DFT results

CrWO<sub>4</sub> (space group Cmmm) by DFT (r2SCAN) => volume 10.5 Å³/atom
Ag<sub>3</sub>AsS<sub>4</sub> (space group Pmn2<sub>1</sub>) by DFT (r2SCAN) => formation enthalpy -0.15 eV/atom